crystal & symmetry & theory & result & observed \\
\hline
Ac$_4$Al$_3$CrO$_{12}$ & Im-3m & r²SCAN, quasi-harmonic to first order & r²SCAN orientation-averaged coefficient of linear thermal expansion at 300 K 9.2 10⁻⁶/K; r2SCAN average linear TEC in the range 300–1000 K 10.6 10⁻⁶/K; mode-averaged Grüneisen parameter at 300 K calculated with the r²SCAN functional 1.98; (∂P/∂T)_V at 300 K (r2SCAN) 5.41 MPa/K & - \\
Cs$_2$ZnTe$_2$ & P4$_2$/mcm & r²SCAN+rVV10, quasi-harmonic to first order & r²SCAN orientation-averaged coefficient of linear thermal expansion at 300 K 23.7 10⁻⁶/K; mode-averaged Grüneisen parameter at 300 K calculated with the r²SCAN functional 1.16; (∂P/∂T)_V at 300 K (r2SCAN) 1.13 MPa/K; linear thermal expansion coefficient along the a axis at 300 K (r2SCAN) 27.9 10⁻⁶/K; r2SCAN lattice thermal expansion coefficient (1/b)(db/dT) at 300 K 27.9 10⁻⁶/K; α$_c$ (300 K, r²SCAN) 15.4 10⁻⁶/K & - \\
Ti$_3$Au$_2$C$_2$ & R-3m & r²SCAN, quasi-harmonic to first order & r²SCAN orientation-averaged coefficient of linear thermal expansion at 300 K 10.0 10⁻⁶/K; r2SCAN average linear TEC in the range 300–1000 K 11.1 10⁻⁶/K; mode-averaged Grüneisen parameter at 300 K calculated with the r²SCAN functional 2.07; (∂P/∂T)_V at 300 K (r2SCAN) 5.17 MPa/K; linear thermal expansion coefficient along the a axis at 300 K (r2SCAN) 8.8 10⁻⁶/K; r2SCAN lattice thermal expansion coefficient (1/b)(db/dT) at 300 K 8.8 10⁻⁶/K & - \\
CaBiO$_2$Cl & I4mm & r²SCAN+rVV10, quasi-harmonic to first order & r²SCAN orientation-averaged coefficient of linear thermal expansion at 300 K 19.2 10⁻⁶/K; mode-averaged Grüneisen parameter at 300 K calculated with the r²SCAN functional 1.25; (∂P/∂T)_V at 300 K (r2SCAN) 2.42 MPa/K; linear thermal expansion coefficient along the a axis at 300 K (r2SCAN) 13.9 10⁻⁶/K; r2SCAN lattice thermal expansion coefficient (1/b)(db/dT) at 300 K 13.9 10⁻⁶/K; α$_c$ (300 K, r²SCAN) 29.9 10⁻⁶/K & - \\
TiSiAs & P4/nmm & r²SCAN, quasi-harmonic to first order & r²SCAN orientation-averaged coefficient of linear thermal expansion at 300 K 10.2 10⁻⁶/K; r2SCAN average linear TEC in the range 300–1000 K 11.2 10⁻⁶/K; mode-averaged Grüneisen parameter at 300 K calculated with the r²SCAN functional 1.69; (∂P/∂T)_V at 300 K (r2SCAN) 4.00 MPa/K; linear thermal expansion coefficient along the a axis at 300 K (r2SCAN) 11.1 10⁻⁶/K; r2SCAN lattice thermal expansion coefficient (1/b)(db/dT) at 300 K 11.1 10⁻⁶/K & - \\
CsScTe$_2$ & R-3m & r²SCAN+rVV10, quasi-harmonic to first order & r²SCAN orientation-averaged coefficient of linear thermal expansion at 300 K 15.1 10⁻⁶/K; r2SCAN average linear TEC in the range 300–1000 K 15.4 10⁻⁶/K; mode-averaged Grüneisen parameter at 300 K calculated with the r²SCAN functional 1.32; (∂P/∂T)_V at 300 K (r2SCAN) 1.50 MPa/K & - \\
MoCrAl$_3$Si & C2 & r²SCAN, quasi-harmonic to first order & r²SCAN orientation-averaged coefficient of linear thermal expansion at 300 K 10.7 10⁻⁶/K; r2SCAN average linear TEC in the range 300–1000 K 11.7 10⁻⁶/K; mode-averaged Grüneisen parameter at 300 K calculated with the r²SCAN functional 1.70; (∂P/∂T)_V at 300 K (r2SCAN) 4.31 MPa/K & - \\
PbMn13SeS13 & R3 & r²SCAN, quasi-harmonic to first order & r²SCAN orientation-averaged coefficient of linear thermal expansion at 300 K 16.9 10⁻⁶/K; r2SCAN average linear TEC in the range 300–1000 K 17.6 10⁻⁶/K; mode-averaged Grüneisen parameter at 300 K calculated with the r²SCAN functional 1.82; (∂P/∂T)_V at 300 K (r2SCAN) 3.89 MPa/K & - \\
Mg$_3$Ni$_3$Al$_2$ & P4/mmm & r²SCAN, quasi-harmonic to first order & r²SCAN orientation-averaged coefficient of linear thermal expansion at 300 K 16.2 10⁻⁶/K; r2SCAN average linear TEC in the range 300–1000 K 17.2 10⁻⁶/K; mode-averaged Grüneisen parameter at 300 K calculated with the r²SCAN functional 1.54; (∂P/∂T)_V at 300 K (r2SCAN) 3.94 MPa/K & - \\
LiCuSi$_2$B$_{12}$ & Pc & r²SCAN, quasi-harmonic to first order & r²SCAN orientation-averaged coefficient of linear thermal expansion at 300 K 5.8 10⁻⁶/K; r2SCAN average linear TEC in the range 300–1000 K 8.3 10⁻⁶/K; mode-averaged Grüneisen parameter at 300 K calculated with the r²SCAN functional 1.19; (∂P/∂T)_V at 300 K (r2SCAN) 3.03 MPa/K & - \\
TaNb$_2$AuC$_2$S & R3m & r²SCAN, quasi-harmonic to first order & r²SCAN orientation-averaged coefficient of linear thermal expansion at 300 K 7.8 10⁻⁶/K; r2SCAN average linear TEC in the range 300–1000 K 8.8 10⁻⁶/K; mode-averaged Grüneisen parameter at 300 K calculated with the r²SCAN functional 1.87; (∂P/∂T)_V at 300 K (r2SCAN) 4.46 MPa/K; linear thermal expansion coefficient along the a axis at 300 K (r2SCAN) 8.7 10⁻⁶/K; r2SCAN lattice thermal expansion coefficient (1/b)(db/dT) at 300 K 8.7 10⁻⁶/K & - \\
B33 TiNi & Cmcm & r²SCAN, quasi-harmonic to first order & r²SCAN orientation-averaged coefficient of linear thermal expansion at 300 K 9.9 10⁻⁶/K; r2SCAN average linear TEC in the range 300–1000 K 10.6 10⁻⁶/K; mode-averaged Grüneisen parameter at 300 K calculated with the r²SCAN functional 1.66; (∂P/∂T)_V at 300 K (r2SCAN) 4.76 MPa/K & TiNi (phase not stated): linear thermal expansion coefficient = 6.6 10⁻⁶/K (martensite phase) \\
Ca$_2$PbZrO$_6$ & P-1 & r²SCAN, quasi-harmonic to first order & r²SCAN orientation-averaged coefficient of linear thermal expansion at 300 K 7.8 10⁻⁶/K; r2SCAN average linear TEC in the range 300–1000 K 9.1 10⁻⁶/K; mode-averaged Grüneisen parameter at 300 K calculated with the r²SCAN functional 1.17; (∂P/∂T)_V at 300 K (r2SCAN) 2.79 MPa/K & - \\